monoclinic Mo3WO12 (molybdenum tungsten oxide) (space group Cm)
functional: r2SCAN+rVV10
remark: doubtful
mean electron mass: 0.92 electron masses

RuCo4NiTi2 (space group R-3m)
functional: PBEsol
density of states within about 0.2 eV of the Fermi level: 1.013 states/eV per atom
spin polarisation near the Fermi level: -30.29 %
largest spin moment on one atom: 1.380 μB